Calculated properties

1. HfNi2P2 (space group P-3m1): r²SCAN closest Ni–P contact distance 2.21 angstrom, closest Hf–P contact distance 2.65 angstrom
2. Sc5Si6 (space group Cmmm): r²SCAN minimum Si–Si interatomic distance 2.27 angstrom, closest Sc–Si contact distance 2.72 angstrom
3. (H3O)Cl (space group R3m): r2SCAN+rVV10 closest O–H contact distance 1.01 angstrom, closest H–Cl contact distance 1.93 angstrom
4. Ca2PtAu (space group Fm-3m): r²SCAN closest Ca–Au contact distance 3.06 angstrom, closest Ca–Pt contact distance 3.06 angstrom
5. RbPCl4 (space group C2/m): r2SCAN+rVV10 closest P–Cl contact distance 2.05 angstrom, closest Rb–Cl contact distance 3.17 angstrom
6. BaLa2NbN4 (space group Cmcm): r²SCAN closest Nb–N contact distance 1.90 angstrom, closest La–N contact distance 2.51 angstrom, closest Ba–N contact distance 3.03 angstrom
7. Sc4SnAsSe2 (space group P2/m): r²SCAN closest Sc–As contact distance 2.74 angstrom, closest Sc–Se contact distance 2.76 angstrom, closest Sc–Sn contact distance 2.81 angstrom
8. La5Ni2Sn (space group I4/mcm): r²SCAN minimum Ni–Ni interatomic distance 2.88 angstrom, closest La–Ni contact distance 2.97 angstrom, closest La–Sn contact distance 3.45 angstrom